Calculations on SrIr<sub>4</sub>Ga<sub>2</sub>Ge<sub>4</sub> (I-42m) with hybrid DFT (HSE06) yield a computed least direct gap of 0.74 eV, a computed band gap with spin-orbit coupling of 0.20 eV and a computed least direct gap with spin-orbit coupling of 0.51 eV. Calculations on MgNiGe<sub>2</sub>O<sub>6</sub> (P2<sub>1</sub>/c) with hybrid DFT (HSE06) yield a computed least direct gap of 4.20 eV. With hybrid DFT (HSE06), we obtain for K<sub>2</sub>CaNiF<sub>6</sub> (Fm-3m) a computed least direct gap of 6.71 eV. Calculations on sulphotsumoite (Bi<sub>3</sub>Te<sub>2</sub>S) with hybrid DFT (HSE06) yield a computed least direct gap of 0.16 eV, a computed band gap with spin-orbit coupling of 0.05 eV and a computed least direct gap with spin-orbit coupling of 0.05 eV. With hybrid DFT (HSE06), we obtain for PbCd(SeO<sub>4</sub>)<sub>2</sub> (R-3) a computed least direct gap of 5.27 eV, a computed band gap with spin-orbit coupling of 4.83 eV and a computed least direct gap with spin-orbit coupling of 5.02 eV. Calculations on CoP (Cmc2<sub>1</sub>) with hybrid DFT (HSE06) yield a computed least direct gap of 0.56 eV, a computed band gap with spin-orbit coupling of 0.44 eV and a computed least direct gap with spin-orbit coupling of 0.55 eV. With DFT (r2SCAN), we obtain for BiMgGa2O6 (C2/c) a computed least direct gap of 0.25 eV and a computed band gap with spin-orbit coupling of 0.17 eV. Calculations on LiTlUTe<sub>3</sub> (Cmcm) with hybrid DFT (HSE06) yield a computed least direct gap of 1.59 eV.